a rearranged form of fluorinated wurtzite ZnO(10-10), with F, after adsorbing 6.0 HF per nm² (1.34 nm² cell) was studied in r2SCAN+rVV10 (remark: a rebuilt layer, which a real surface needn't reach; from a provisional projection), where its mean ICOHP of the intact back bonds to O before the modification (lifted surface Zn bonded to 2 F of the added atoms) equals -2.19 eV and its mean ICOHP of the intact back bonds to O after the modification (lifted surface Zn bonded to 2 F of the added atoms) equals -2.27 eV.